Computed values

Compound; Symmetry; System; Method; Remark; Result
Cr3MoSe8; Pm, #6; -; r2SCAN+rVV10; -; "vibrational free energy at 50 K 35 meV/atom; vibrational free energy at 100 K 32 meV/atom; vibrational free energy at 200 K 16 meV/atom; vibrational free energy at 298 K -11 meV/atom; vibrational free energy at 600 K -136 meV/atom; vibrational free energy at 1000 K -360 meV/atom"
CaZnGe2N4; I-4, #82; absolute temperature 600 K; r2SCAN; -; "cubic anharmonic force as a percentage of the harmonic force at classical thermal displacements 20; four-phonon scattering as a percentage of all scattering of heat-carrying phonons 14; coherence contribution to lattice thermal conductivity in percent 7"
Ca3V2O3S4; P6_3, #173; -; r2SCAN; -; magnetization M 0.17 μB per atom
PbAlIO6; P312, #149; absolute temperature 600 K; r2SCAN; -; "phonon frequency below which 50% of the heat is carried 90 cm-1; phonon frequency below which 90% of the heat is carried 362 cm-1"
Si2(CN2)N2; Aea2, #41; 1s core orbital of nitrogen, reference: TiN, in space group 225; r2SCAN; -; "core-electron binding energy (CEBE) measured from the VB top 396.56 eV; XPS binding energy shift -0.61 eV; ΔBE (initial-state contribution) -2.79 eV; screening contribution to the core-level shift 2.18 eV"
Rb2MnU3O11; R-3c, #167; absolute temperature 600 K; r2SCAN+U; -; "heat-carrier mean free path (median) 8.3 nm; median group velocity vg of the heat carriers 2.4 km s⁻¹; median relaxation time of heat-carrying phonons 3.5 ps"
CsLiCl2; C2/c; -; r2SCAN+rVV10 and r2SCAN; -; "main Raman peak position 185 cm-1; area percentage of the strongest Raman peak 21; scattering efficiency of the strongest Raman line 9.0 ×10⁻⁹ per cm per sr; sum of the scattering efficiencies of all Raman lines 43 ×10⁻⁹ per cm per sr; mean optical dielectric constant 2.48"
Ba4RhAuZn2; P-6m2, #187; -; PBEsol with spin–orbit coupling; -; "temperature coefficient of resistance (TCR) at room temperature 0.34 % per K; 77 K resistivity 17 uOhm cm; electrical resistivity ρ at room temperature of a 8 nm wire oriented along the most favourable of the three axes 120 uOhm cm; current-weighted carrier mean free path ℓ (300 K) 8.5 nm; Drude momentum relaxation time at room temperature 20 fs; electronic heat conductivity λe at room temperature by the Wiedemann–Franz–Lorenz law 9.3 W/m-K"
Fe3B7O14; Cc, #9; absolute temperature 600 K; r2SCAN+U; -; "50% thermal conductivity accumulation frequency at 100 nm grain size 92 cm-1; 90% thermal conductivity accumulation frequency at 100 nm grain size 324 cm-1"
Sr2CaSe3; P-3m1, #164; p-type carriers; r2SCAN with spin–orbit coupling; -; "thermopower at 900 K for a doping level of 1e+18 cm⁻³ 646 μV K⁻¹; thermopower at 900 K for a doping level of 1e+19 cm⁻³ 448 μV K⁻¹; thermopower at 900 K for a doping level of 1e+20 cm⁻³ 255 μV K⁻¹; thermopower at 900 K for a doping level of 1e+21 cm⁻³ 100 μV K⁻¹"
NaMnGe2O6; C2/c; -; r2SCAN+U and HSE06; -; highest longitudinal-optic (LO) polar mode frequency 934 cm-1
Hf2CP; P6_3/mmc, #194; -; r2SCAN; -; "Fermi-level density of states g(EF) in the presence of SOC 0.38 per eV per atom; atomisation energy per atom including spin-orbit effects 7.00 eV per atom"
Cs2CoF6; Fm-3m; -; r2SCAN+U and HSE06; -; "ion-clamped dielectric constant 2.21; ionic part of the relative permittivity 2.61; index of refraction 1.49; refractive index anisotropy (Δn) 0.000; normal-incidence reflectivity from ε∞ 0.038; αe 12.1 Å³ per formula unit"
Fe2P2O7; P21/c; -; r2SCAN+U; -; "energy above the ground-state hull 0.0 meV/atom; volumetric mass density 3.89 g cm⁻³"
Bi6ZrO8(PO4)2; C2; -; r2SCAN; signs depend on the cell's orientation; "Pockels coefficient r43 3.49 pm/V; Pockels coefficient r61 2.48 pm/V; Pockels coefficient r32 1.81 pm/V; Pockels coefficient r12 1.14 pm/V; Pockels coefficient r22 0.94 pm/V; Pockels coefficient r52 -0.37 pm/V"
Ag4(SO4)Te; P2_13, #198; -; r2SCAN with spin–orbit coupling; "The undoped crystal's own electrons and holes change the coefficient by 10 μV/K or more up to 10¹⁸ per cm³ at 900 K, and the second set's often at heavier doping and lower temperature too. Those values hang on the gap, and on giving electrons and holes the same relaxation time. r2SCAN usually makes a gap too narrow. HSE06 gives these bands a gap of 1.73 eV; The holes are so heavy that they may hop rather than move in bands, which the calculation assumes"; σ/τ at zero doping and T = 900 K 0.0079 ×10¹⁸ per Ω m s